Computed values

compound	symmetry	functional	remark	magnetic moment [μB/atom]
Cs₂I₄O₁₁	P2₁	HSE06 hybrid DFT	-	0.00
In₄AsP₃	I4̄2m	r²SCAN+rVV10	-	0.00
thorium disulfide (ThS₂)	P3̄m1	HSE06+D3	-	0.00
Rb2LiSb	P63/mmc	HSE06+D3	-	0.00
ZnBe₃Te₄	P4̄3m	r²SCAN+rVV10	-	0.00
LuNiC₂	Cm	r2SCAN meta-GGA	-	0.00
ThPt3Be	P4mm	GGA-PBEsol	-	0.00
Li6Hf2Zr5TiNi8In6Pb2	Cm	HSE06 hybrid DFT	-	0.01
ReGaGe	I4mm	r2SCAN meta-GGA	-	0.00
Y₃O₃N	R3̄m	HSE06 hybrid DFT	-	0.00
In₂Ga₃O₆N	P6₃mc	r2SCAN meta-GGA	-	0.00
SiBAs	Imm2	r2SCAN meta-GGA	-	0.00
Mo₂As	P4/nmm	r2SCAN meta-GGA	-	0.00
MgAg₃	P4/mmm	r2SCAN meta-GGA	-	0.00
Cd2SeS	I-42d	HSE06 hybrid DFT	-	0.00
Be₄SeO₇	P6₃mc	r2SCAN meta-GGA	-	0.00
ScHf₄MoTc₂O	P4/mmm	r2SCAN meta-GGA	-	0.00
NaInTe₂	I4̄2d	r2SCAN meta-GGA	-	0.00
indium monosulfide (InS)	P6₃/mmc	r²SCAN+rVV10	-	0.00
NaBi₂NbO₆	Pa3̄	r²SCAN+U	-	0.00
Bi2GaAsTe6	R3	r²SCAN+rVV10	-	0.00
MgMo₂N₃	P6₃/mmc	GGA-PBEsol	-	0.00
AlWO₄	C2/m	r²SCAN+U+rVV10	-	0.00
KZr2Ni2Bi3	P3m1	r2SCAN meta-GGA	-	0.00
Bi2FeAlO6	P21	r2SCAN meta-GGA	-	0.00
Cs₄Hg₃ZnGa₄Te₁₂	C2/c	r²SCAN+rVV10	-	0.00
BaY₂Be₂As₄	R3̄m	r²SCAN+rVV10	-	0.00
NaBi₂TaO₆	Pa3̄	r2SCAN meta-GGA	-	0.00
CsBi(CO₃)₂	P1̄	rev-vdW-DF2	-	0.00
Zr3Mo3SiC5	R3m	r2SCAN meta-GGA	-	0.00
NbMoO₅	Cm	r²SCAN+U	the magnetic order is undecided	0.14
BaSrOs₂Ir₂B₄	P4̄m2	r2SCAN meta-GGA	-	0.00